Simulation summary

We ran a mean-field microkinetic model on rev-vdW-DF2 (worse than guessing on published processes) on thermal ALD of TiSi2 on Si/Ti-terminated C54-TiSi2(131) (axes a < b < c) from TiBr4, then SiH2Cl2 (doses: 10 Pa for 2 s then 100 Pa for 10 s, with 5 s purges) (remark: this model missed its lab check; some by-products' volatility is assumed; saturation is unsure, as dense layers rebuild the surface; no growth of TiSi2; that may be false, as this functional puts deposition too far uphill) and found that its net Si deposition per ALD cycle at 100 °C is 0.00 atoms/nm², its net Ti deposition per ALD cycle at 100 °C is 0.00 atoms/nm², its net Si deposition per ALD cycle at 200 °C is 0.00 atoms/nm², its net Ti deposition per ALD cycle at 200 °C is 0.00 atoms/nm², its net Si deposition per ALD cycle at 300 °C is 0.00 atoms/nm² and its net Ti deposition per ALD cycle at 300 °C is 0.00 atoms/nm².